Simulation summary

* Mg₇Ag₂In in P3m1: r2SCAN interband imaginary permittivity ε″ at 0.5 eV 98, interband imaginary permittivity ε″ at 0.75 eV 45, interband imaginary permittivity ε″ at 1 eV 21, interband imaginary permittivity ε″ at 1.25 eV 13, interband imaginary permittivity ε″ at 1.5 eV 12, interband imaginary permittivity ε″ at 2 eV 29
* Au4Si in Im-3m: r2SCAN interband imaginary permittivity ε″ at 0.5 eV 48, interband imaginary permittivity ε″ at 0.75 eV 110, interband imaginary permittivity ε″ at 1 eV 75, interband imaginary permittivity ε″ at 1.25 eV 47, interband imaginary permittivity ε″ at 1.5 eV 36, interband imaginary permittivity ε″ at 2 eV 25
* SrPdGe in I4₁md: r2SCAN interband imaginary permittivity ε″ at 3 eV 5.7, interband imaginary permittivity ε″ at 5 eV 4.2
* Zr₂BiP in P6₃/mmc: r2SCAN interband imaginary permittivity ε″ at 3 eV 19, interband imaginary permittivity ε″ at 5 eV 8.6
* Y₆RhAu₅ in Immm: r2SCAN interband imaginary permittivity ε″ at 0.5 eV 70, interband imaginary permittivity ε″ at 0.75 eV 31, interband imaginary permittivity ε″ at 1 eV 18, interband imaginary permittivity ε″ at 1.25 eV 10, interband imaginary permittivity ε″ at 1.5 eV 6.6, interband imaginary permittivity ε″ at 2 eV 5.3
* VCr₂Mn in Immm: r2SCAN interband imaginary permittivity ε″ at 0.5 eV 15, interband imaginary permittivity ε″ at 0.75 eV 17, interband imaginary permittivity ε″ at 1 eV 26, interband imaginary permittivity ε″ at 1.25 eV 33, interband imaginary permittivity ε″ at 1.5 eV 32, interband imaginary permittivity ε″ at 2 eV 28
* Mn₂Co₆C in Fm3̄m: r2SCAN interband imaginary permittivity ε″ at 0.5 eV 71, interband imaginary permittivity ε″ at 0.75 eV 46, interband imaginary permittivity ε″ at 1 eV 29, interband imaginary permittivity ε″ at 1.25 eV 23, interband imaginary permittivity ε″ at 1.5 eV 23, interband imaginary permittivity ε″ at 2 eV 21
* Ta2Nb3Ru in Cmmm: r2SCAN interband imaginary permittivity ε″ at 0.5 eV 76, interband imaginary permittivity ε″ at 0.75 eV 51, interband imaginary permittivity ε″ at 1 eV 45, interband imaginary permittivity ε″ at 1.25 eV 40, interband imaginary permittivity ε″ at 1.5 eV 33, interband imaginary permittivity ε″ at 2 eV 29